At the PBEsol on rescaled r2SCAN geometries level, one C atom captured by the P monovacancy in molybdenum phosphide (MoP) [No. 187] (C next to 6 Mo) (remark: not checked against measurements) shows a binding energy of interstitial C to the vacancy (positive if they attract, without zero-point energy) of 4.65 eV and a binding energy of interstitial C to the vacancy (positive if they attract, with zero-point energy from r2SCAN) of 4.67 eV.
According to r²SCAN, C trapped at a vacancy of Al in Ru2Al3 [I4/mmm] (the lowest of the inequivalent Al sites, C next to 4 Ru and 1 Al) (remark: not checked against measurements) has a binding energy of interstitial C to the vacancy (positive if they attract, without zero-point energy) of 2.29 eV and a binding energy of interstitial C to the vacancy (positive if they attract, with zero-point energy) of 2.31 eV.